Calculated properties

According to r²SCAN molecular dynamics, the recoil ejection of H from the surface of bare p(2×2) buckled-dimer (100) surface of silicon modified by adding 8.5 hydrogen atoms per square nanometer (kick along the outward normal to the H atom, which has 1 H-Si bond to the surface and is outermost, 1.18 nm² cell at 0 K, one trajectory after a recoil of 3.702 eV) has a normal kinetic energy of the H atom at 2.13 fs of 2.61 eV, a normal kinetic energy of the H atom at 4.93 fs of 1.21 eV, a normal kinetic energy of the H atom at 9.1 fs of 0.53 eV and a normal kinetic energy of the H atom at 15.04 fs of 0.26 eV.